First-principles data

Within ωB97M-V/C-PCM//B3LYP-D4, the attack of OH⁻ on SiF3-CH(SiH3)2 (a cluster representing SiC or SiCO) with Si–C cleavage in water (3 extra explicit H2O, [etchant] = 1 M, associative pathway) (remark: this method missed its lab check; no saddle was found, so a constrained structure stands in for it) is found to have a Gibbs free energy change at 25 °C from the separated reactants to transition state 1 (Si-O bond-forming step) of 40.8 kJ/mol.
the decomposition of surface-bound BF3 to surface-bound BF2 and fluorine adatom on Mo(110) was studied in RPBE//rev-vdW-DF2 (remark: not checked against measurements), where its ΔE of reaction with adsorbates at infinite separation equals 0.06 eV.
the elementary step TiI4* + AlI2* → AlI3* + TiI3* on Al-terminated Al3Ti(110) was studied in rev-vdW-DF2 (remark: this method puts whole depositions too far uphill), where its ΔE of reaction with adsorbates at infinite separation equals -0.07 eV.
Within r2SCAN+rVV10//rev-vdW-DF2, the decomposition of surface-bound SiH3 to surface-bound SiH2 and hydrogen adatom on Ru(0001) (remark: not checked against measurements) is found to have a ΔE of reaction with adsorbates at infinite separation of -0.13 eV.
Within optB88-vdW//rev-vdW-DF2, H transfer from adsorbed CH3CH2CH to the Si/Ti-terminated C54-TiSi2(131) surface (unit cell with a < b < c) to give CH3CH2C* and H* (remark: the same calculation in rev-vdW-DF2 missed its lab check) is found to have an energy barrier for the surface reaction from the adsorbed initial state of 0.86 eV.
substitutional Cu on the W site in freestanding 2H-WS2 monolayer was studied in hybrid DFT (HSE06) (remark: such sites, shapes and spins missed their lab check), where its total spin magnetisation (q = +1) equals 0.0 Bohr magnetons, its separation between the Cu atom and its closest neighbour, S, for q = +1 equals 2.27 angstrom, its Bader charge on Cu (q = +1) equals 0.54 e, its separation between the Cu atom and its closest neighbour, S, for q = 0 equals 2.29 angstrom, its Bader charge on Cu (q = 0) equals 0.55 e and its separation between the Cu atom and its closest neighbour, S, for q = -1 equals 2.31 angstrom.
the gas-phase protolysis Rh(acac)3 + HCl → Rh(acac)2Cl + Hacac (Hacac: acetylacetone (enol), acac: acetylacetonate) was studied in transition-state theory with Eckart tunneling on ωB97M-V//ωB97X-D3(BJ) (remark: this method missed its lab check on rates), where its common logarithm of the high-pressure limiting rate coefficient in cm³ molecule⁻¹ s⁻¹ at 100 °C equals -26.6, its common logarithm of the high-pressure limiting rate coefficient in cm³ molecule⁻¹ s⁻¹ at 200 °C equals -23.7, its common logarithm of the high-pressure limiting rate coefficient in cm³ molecule⁻¹ s⁻¹ at 300 °C equals -21.8 and its common logarithm of the high-pressure limiting rate coefficient in cm³ molecule⁻¹ s⁻¹ at 400 °C equals -20.4.
a free-standing (100) film of 5 cation layers cut from non-polar orthorhombic (Pbcn) ZrO2 (indexed on a 5.0 × 5.6 × 5.2 Å cell, bare) was studied in one-shot HSE06 on r2SCAN+rVV10 orbitals and geometries (remark: this method missed its lab check; the Pbcn crystal isn't quite a minimum; it may have no barrier to the lower form; only metastable; the k-mesh can miss a band edge), where its ionisation potential from the bulk valence band maximum averaged over the two faces equals 8.64 eV.
Within PBE0-D3(BJ)/SMD//B3LYP-D4 with no outer waters, the aqueous conversion of [TiO(C3H2O4)(H2O)3] (distorted octahedral, singlet, ligand bound by 2 carboxyl O) to [Ti(C3H3O4)(OH)3(H2O)] (octahedral, singlet, ligand bound by 2 carboxyl O, protonated at carboxyl O) (balanced by liquid water; ligand, in any protonation state: malonate) (remark: not checked against measurements) is found to have a standard Gibbs energy difference (products − reactants) at 25 °C of 6.9 kJ/mol.
Within optB88-vdW//rev-vdW-DF2, the reaction IrF6* + Si* → IrF5* + SiF* on Ir(111) precovered with 7.8 Si per nm² (1.03 nm² cell) (remark: the same calculation in rev-vdW-DF2 missed its lab check on clean surfaces' barriers; only an estimate, as no saddle converged; it binds differently on the clean surface; the top lies below the separated reactants or products) is found to have an E_TS(covered) − E_TS(clean), both relative to the gas phase of -2.51 eV.
Cr on In's site in bixbyite In2O3 in Ia-3 (on the In site with 6 O neighbours at a mean 2.18 Å, net spin 2 μB at charge +1 and 3 μB at charge 0, in a metastable form at charge +1) was studied in r2SCAN + one-dimensional multiphonon theory with HSE06 coupling (remark: the host also self-traps holes; from an extrapolated curve; near or past the s-wave limit, so it only shows fast capture; such values missed their lab check badly, and real capture can be far faster), where its σ_p(T = 300 K) for direct multiphonon capture of a hole at a defect of charge 0 equals 1.8e-14 cm².
Within PBE0-D3(BJ)//ωB97X-D3(BJ), the polar dissociation of an isolated RuF3Cl molecule to RuF3⁺ and Cl⁻ by electron impact (remark: not checked against measurements; a ground state's spin is unsure) is found to have a thermochemical onset at 0 K of 9.57 eV.
a near-interface V_N in a pseudomorphic Al0.5Ga0.5N/GaN(0001) heterostructure (in GaN, 6.2 Å from interface 2 (GaN (000-1), N face, against Al0.5Ga0.5N), 4 Ga neighbours) was studied in TASK (remark: one site in one model; the same calculation in HSE06 missed its lab check), where its U_eff (q = +2) equals -0.16 eV, its U_eff (q = +1) equals 2.83 eV and its U_eff (q = 0) equals 0.04 eV.
a C DB backed by three Si atoms near the 4H-SiC(0001)/Al2O3 interface (1.0 Å into the 4H-SiC from interface 2, the C face, (000-1), of 4H-SiC against Al2O3, total charge 0, reaction: among the atoms of C• + H2, a step that breaks C-H and Al-H and forms C-H, Al-H and Al-H) was studied in hybrid DFT (HSE06) (remark: one path at one site in one model; a more direct path may be much lower; the dangling bond's spin starts on another atom; an end point may not be fully relaxed; more than one step, with one saddle converged; this method missed its lab check), where its E_TS relative to neutral DB + H2(g) equals 1.58 eV.
Within LAK on r2SCAN geometries, an O atom (bonded to 1 Ga and 2 Zn; 2.44 Å from the defect) at interstitial H (charge +1; as a hydroxyl; nearest metals Zn at 2.4 Å, Zn at 2.4 Å, Zn at 2.5 Å, Ga at 2.6 Å and Ga at 2.7 Å) in amorphous GaZnO_x (Ga/Zn = 1/1) (remark: such values missed their lab check; a learned potential made the glass; includes a lasting rearrangement of the glass; the sign means little, as η is near 1) is found to have a ¹⁷O quadrupole coupling C_Q (eQV_zz/h) of -4.78 MHz.
A surface In atom (bonded to 4 O; 1.1 Å below the surface's top heavy atom) of bare a-InGaZnO4 surface was studied in HSE06 ΔSCF on r2SCAN+rVV10 geometries (remark: its lab check passed, but had no case like this; one small patch, and a learned potential made the glass; its calibration, in a metal, may not carry over), where its In 3d5/2 photoelectron peak position on a vacuum-referenced binding-energy scale calibrated with one experimental line equals 450.31 eV.